GaN (gallium nitride), cadmium on the gallium site, total spin moment of 1 μB in the 0 charge state and 0 μB in the -1 charge state
functional: r2SCAN meta-GGA
remark: such energies were too low in their lab check
vertical emission energy for radiative capture of an electron by the defect in charge state 0: 1.92 eV
vertical optical transition energy for electron ionization at q = -1: 2.32 eV
vertical valence-band-to-defect transition energy, initial charge 0: 0.44 eV

Si (silicon), tantalum at an interstitial site, total spin moment of 1 μB in the 0 charge state and 0 μB in the -1 charge state
functional: HSE06 hybrid DFT
remark: such energies were too low in their lab check
vertical emission energy for radiative capture of an electron by the defect in charge state 0: 0.08 eV
vertical optical transition energy for electron ionization at q = -1: 0.23 eV
vertical luminescence energy for valence-band hole capture, initial defect charge -1: 0.90 eV
vertical valence-band-to-defect transition energy, initial charge 0: 1.05 eV

β-silicon nitride (P6$_{3}$/m), silver on the silicon site, total spin moment of 2 μB in the -1 charge state and 1 μB in the -2 charge state
functional: HSE06 hybrid DFT
remark: such energies were too low in their lab check
vertical emission energy for radiative capture of an electron by the defect in charge state -1: 3.28 eV
vertical optical transition energy for electron ionization at q = -2: 4.44 eV
vertical luminescence energy for valence-band hole capture, initial defect charge -2: 1.32 eV
vertical valence-band-to-defect transition energy, initial charge -1: 2.49 eV

monoclinic hafnium oxide (P2$_{1}$/c), palladium on the hafnium site, total spin moment of 1 μB in the +1 charge state and 0 μB in the 0 charge state
functional: HSE06 hybrid DFT
remark: such energies were too low in their lab check
vertical emission energy for radiative capture of an electron by the defect in charge state +1: 4.18 eV

InGaZnO4 (P2/m), Li on Zn's site, with its cations ordered, net spin 1 μB at charge 0 and 0 μB at charge -1
functional: HISS
remark: such values missed their lab check
vertical emission energy for radiative capture of an electron by the defect in charge state 0: 1.30 eV
vertical valence-band-to-defect transition energy, initial charge 0: 2.74 eV

α-Al2O3 (R-3c), Se on O's site, net spin 1 μB at charge +3 and 0 μB at charge +2, in a metastable form at charge +3
functional: HISS
remark: one charge is never the lowest (negative U); such values missed their lab check
vertical emission energy for radiative capture of an electron by the defect in charge state +3: 6.07 eV
vertical optical transition energy for electron ionization at q = +2: 9.20 eV
vertical luminescence energy for valence-band hole capture, initial defect charge +2: 0.24 eV
vertical valence-band-to-defect transition energy, initial charge +3: 3.38 eV

sinoite (disilicon dinitride oxide), vacant silicon site, total spin moment of 1 μB in the -3 charge state and 0 μB in the -4 charge state
functional: DD-r2SCAN
remark: an unsure charge correction; such values missed their lab check
vertical emission energy for radiative capture of an electron by the defect in charge state -3: 1.50 eV
vertical optical transition energy for electron ionization at q = -4: 3.63 eV
vertical luminescence energy for valence-band hole capture, initial defect charge -4: 4.42 eV
vertical valence-band-to-defect transition energy, initial charge -3: 6.55 eV

α-quartz SiO2 (P3221), Au on Si's site, net spin 1 μB at charge 0 and 0 μB at charge -1
functional: r2SCAN meta-GGA
remark: such energies were too low in their lab check
vertical emission energy for radiative capture of an electron by the defect in charge state 0: 4.03 eV
vertical optical transition energy for electron ionization at q = -1: 5.71 eV
vertical luminescence energy for valence-band hole capture, initial defect charge -1: 0.90 eV
vertical valence-band-to-defect transition energy, initial charge 0: 2.58 eV

monoclinic ZrO2 (P21/c), interstitial H, net spin 0 μB at charge +1 and 1 μB at charge 0
functional: HSE06 hybrid DFT
remark: one charge is never the lowest (negative U); the host also self-traps holes; such energies were too low in their lab check
vertical luminescence energy for valence-band hole capture, initial defect charge 0: 4.18 eV

4H-silicon carbide, tungsten on the silicon site, quasi-cubic Si site, spin moment 1 μB in charge state +1 and 2 μB in charge state 0
functional: DD-r2SCAN
remark: such values missed their lab check
vertical emission energy for radiative capture of an electron by the defect in charge state +1: 1.42 eV
vertical optical transition energy for electron ionization at q = 0: 2.09 eV
vertical luminescence energy for valence-band hole capture, initial defect charge 0: 1.41 eV
vertical valence-band-to-defect transition energy, initial charge +1: 2.08 eV

HfZrO4 (Pc), Y on Hf's site, net spin 2 μB at charge +1 and 1 μB at charge 0, in a metastable form at charge 0
functional: r2SCAN meta-GGA
remark: the same atoms are lower as another defect; one charge would lose its carrier to a band; such energies were too low in their lab check
vertical emission energy for radiative capture of an electron by the defect in charge state +1: 3.74 eV